First-principles data

| compound | space group | method | DD-r2SCANH minimum direct gap minus fundamental gap [eV] |
|---|---|---|---|
| carbon | Immm, no. 71 | DD-r2SCANH | 0.20 |